DFT results

Crystal  System  Functional  Remark  Result
surface reaction CHCHCCH2O_ads → CHCHCCHO_ads + H_ads on single-crystal Ru(10-15)  -  r2SCAN+rVV10//rev-vdW-DF2  the same calculation in rev-vdW-DF2 missed its lab check  forward barrier E_a,fwd, referenced to the adsorbed reactant 0.68 eV
the reaction SiF4* → SiF3* + F* on Si-terminated NbSi2(10-12)  -  rev-vdW-DF2  this method missed its lab check  forward barrier E_a,fwd, referenced to the adsorbed reactant 0.64 eV; apparent activation energy relative to the gas-phase reactant 0.42 eV
reaction Ir(MeCp)(cod)* → Ir(cyclo[CCH2CH2CHCHCH2CH2CH])(MeCp)* + H* on Ir(111) precovered with 0.6 (MeCp) per nm²  1.61 nm² cell, cod: 1,5-cyclooctadiene  optB88-vdW//rev-vdW-DF2  the same calculation in rev-vdW-DF2 missed its lab check on clean surfaces' barriers  forward barrier E_a,fwd, referenced to the adsorbed reactant 0.87 eV
reaction Mo(N(CH3)2)2(NH2)* → Mo(N(CH3)2)2(NH)* + H* on Mo/N-terminated β-Mo2N(001)  -  r2SCAN+rVV10//rev-vdW-DF2  the same calculation in rev-vdW-DF2 missed its lab check  forward barrier E_a,fwd, referenced to the adsorbed reactant 1.18 eV
reaction Ti(N(CH3)2)2Cl2* → Ti(CH3NCH2)(N(CH3)2)Cl2* + H* on N/Ti-terminated TiN(100)  -  RPBE//rev-vdW-DF2  the barrier may be too low, as DFT didn't follow the whole path  forward barrier E_a,fwd, referenced to the adsorbed reactant 1.34 eV; apparent activation energy relative to the gas-phase reactant 0.70 eV
C2H6* → 2 CH3* on Al-terminated Al3Ta(110)  -  r2SCAN+rVV10//rev-vdW-DF2  the same calculation in rev-vdW-DF2 missed its lab check  forward barrier E_a,fwd, referenced to the adsorbed reactant 2.72 eV; apparent activation energy relative to the gas-phase reactant 2.51 eV
SiBr3I_ads → SiBr3_ads + I_ads on silicon-terminated tetragonal WSi2(112)  -  RPBE//rev-vdW-DF2  an adsorbate has partly split; the reactant is unbound in this method, so this means little  forward barrier E_a,fwd, referenced to the adsorbed reactant 0.30 eV
decomposition of adsorbed CH3N(CH3)CHC(CH3)(O)O to adsorbed CH3N(CH)CH3 and adsorbed CH3C(O)O on the Cu(111) surface  -  rev-vdW-DF2  this method missed its lab check  forward barrier E_a,fwd, referenced to the adsorbed reactant 0.53 eV